Computed values

Compound & Space group & System & Method & Remark & Result \\
\hline
NbW$_3$Mo (010) surface & Fmm2 & 4.5 Å film & HSE & - & density of states within about 0.2 eV of the Fermi level 0.765 states/eV per atom \\
BaPdP & - & (11-20) film, about 8 Å thick (on the ordered crystal's own axes) & GGA-PBEsol & - & density of states within about 0.2 eV of the Fermi level 0.782 states/eV per atom \\
Sr3IrN3 & P63/m & (0001) surface, 7.9 Å film & r²SCAN & - & density of states within about 0.2 eV of the Fermi level 0.768 states/eV per atom \\
TaVSi (100) surface & P4/nmm & 8.8 Å film & r2SCAN+SOC & - & density of states within about 0.2 eV of the Fermi level 0.687 states/eV per atom \\
TaWMo & I4mm & (110) surface, 13.5 Å film & GGA-PBEsol & - & density of states within about 0.2 eV of the Fermi level 0.624 states/eV per atom \\
Fe$_3$Ni$_4$ (110) surface & Immm & 10.1 Å film & r²SCAN & - & density of states within about 0.2 eV of the Fermi level 0.706 states/eV per atom; spin polarisation near the Fermi level -58.74 %; largest spin moment on one atom 3.244 μB \\
BaNiSn2 & R-3m & (11-20) surface, 8.7 Å film & r2SCAN+rVV10 & doubtful & density of states within about 0.2 eV of the Fermi level 0.609 states/eV per atom \\
In$_2$Sb$_2$S$_3$Te$_3$ & Pm & sheet, 2 layers & rev-vdW-DF2 & - & density of states within about 0.2 eV of the Fermi level 0.245 states/eV per atom \\
FeCo$_4$ & I4/m & - & HSE & - & density of states within about 0.2 eV of the Fermi level 0.350 states/eV per atom; spin polarisation near the Fermi level -38.25 %; largest spin moment on one atom 3.198 μB \\
4Hb-tantalum disulfide & P6$_3$/mmc & sheet, 2 layers & rVV10 & - & density of states within about 0.2 eV of the Fermi level 0.650 states/eV per atom \\
TaNiP & Pnma & (010) surface, 5.3 Å film & r²SCAN & - & density of states within about 0.2 eV of the Fermi level 0.770 states/eV per atom \\
HfWN (11$\bar{2}$0) surface & P3m1 & 4.7 Å film & HSE12s+SOC & - & density of states within about 0.2 eV of the Fermi level 0.332 states/eV per atom \\
ZrCoSi (100) surface & P4/nmm & 16.7 Å film & HSE & - & density of states within about 0.2 eV of the Fermi level 0.448 states/eV per atom \\
AgCd (110) surface & Pm$\bar{3}$m & 9.4 Å film & GGA-PBEsol & doubtful & density of states within about 0.2 eV of the Fermi level 0.320 states/eV per atom \\
CeAgSi$_2$ & Cmcm & - & HSE03 & - & density of states within about 0.2 eV of the Fermi level 0.204 states/eV per atom; spin polarisation near the Fermi level -0.81 %; largest spin moment on one atom 0.949 μB \\
NiCu$_5$ & Amm2 & - & GGA-PBEsol & - & density of states within about 0.2 eV of the Fermi level 0.459 states/eV per atom \\
Sc$_3$CoIn & P6$_3$/mmc & - & r2SCAN+rVV10 & - & density of states within about 0.2 eV of the Fermi level 0.882 states/eV per atom \\
MgYAu$_2$ & P4/mmm & - & HSE12s & doubtful & density of states within about 0.2 eV of the Fermi level 0.394 states/eV per atom; mean Fermi velocity 8.934 10⁵ m/s \\
RuCo$_4$Ni$_2$ (100) surface & I4mm & 5.0 Å film & GGA-PBEsol & doubtful: the cells may differ in a second way, such as a distortion that only some of them made, so their differences needn't come from the stated change & density of states within about 0.2 eV of the Fermi level 1.388 states/eV per atom; spin polarisation near the Fermi level -52.71 %; largest spin moment on one atom 1.882 μB \\
NbV2 & P63/mmc & (10-10) surface, 8.7 Å film & WC & - & density of states within about 0.2 eV of the Fermi level 1.209 states/eV per atom \\
Hf$_6$Sn$_2$Ge (10$\bar{1}$0) surface & P$\bar{6}$2m & 13.1 Å film & HSE & - & density of states within about 0.2 eV of the Fermi level 0.465 states/eV per atom \\
NbPd4 & I4/m & - & r2SCAN+rVV10 & - & density of states within about 0.2 eV of the Fermi level 0.706 states/eV per atom \\
Zr$_2$In & C2/m & - & HSE03 & - & density of states within about 0.2 eV of the Fermi level 0.490 states/eV per atom \\
BaInGa2Ge & C2 & (100) surface, 4.8 Å film & AM05 & doubtful & density of states within about 0.2 eV of the Fermi level 0.870 states/eV per atom \\
LiNbO3-type LiReO$_3$ (11$\bar{2}$0) surface & - & 7.6 Å film & r2SCAN+rVV10 & - & density of states within about 0.2 eV of the Fermi level 0.338 states/eV per atom \\
Ca$_3$Ir$_4$Sn$_4$ (100) surface & I$\bar{4}$3m & 8.0 Å film & optB88-vdW & - & density of states within about 0.2 eV of the Fermi level 0.697 states/eV per atom \\
Y3CoTe & P21/m & (010) surface, 9.7 Å film & GGA-PBEsol & - & density of states within about 0.2 eV of the Fermi level 0.945 states/eV per atom \\
CaMgCu & P-62m & (10-10) surface, 19.5 Å film & GGA-PBEsol & doubtful & density of states within about 0.2 eV of the Fermi level 0.583 states/eV per atom \\
MgIrZn2 & I-4m2 & (100) surface, 5.6 Å film & GGA-PBEsol & doubtful & density of states within about 0.2 eV of the Fermi level 0.415 states/eV per atom \\
Sc$_5$As$_4$Se (110) surface & I4/m & 12.1 Å film & GGA-PBEsol & - & density of states within about 0.2 eV of the Fermi level 0.218 states/eV per atom \\
Ti$_2$V$_2$Mn & I4/mmm & - & GGA-PBEsol & - & density of states within about 0.2 eV of the Fermi level 1.324 states/eV per atom; shear modulus (Hill average) 34.17 GPa; Young's modulus (Hill average) 95.94 GPa; elastic constant C11 283.7 GPa; elastic constant C12 100.4 GPa; elastic constant C13 115.2 GPa \\
Co$_3$Cu (110) surface & P4/mmm & 7.0 Å film & HSE & doubtful: the cells may be in different spin or electronic states, so their differences needn't come from the stated change & density of states within about 0.2 eV of the Fermi level 0.236 states/eV per atom; spin polarisation near the Fermi level -6.53 %; largest spin moment on one atom 2.240 μB \\